Simulation summary

MS1 run on BaLaAu4 (I-4m2), (100) surface plane, 8.4-Å-thick slab finished: work function = 3.00 eV
v2-sregTM run on TaMn2S6 (C2/m), two-dimensional structure, 2 monolayers finished: work function = 5.44 eV
HSE06 run on Zr2Ni4ZnAl (P-3m1), (10-10) surface, 3.5 Å film finished: work function = 3.56 eV
optB88-vdW run on Mo2CoNi2Si4 (P-3m1), (11-20) surface, 7.5 Å film finished: work function = 4.35 eV
HSE06 run on Au2Al (Cmc21), (010) surface plane, 17.7-Å-thick slab finished: work function = 4.73 eV
PBEsol run on LaPtI, iodine-site sulfur in a sheet, 1 of 8 replaced (remark: doubtful) finished: work function = 4.70 eV
r2SCAN run on Sc4RuCo (I422), (100) surface plane, 15.6-Å-thick slab finished: work function = 2.47 eV
PBEsol run on ZrRuSb (F-43m), (110) surface plane, 11.1-Å-thick slab finished: work function = 3.95 eV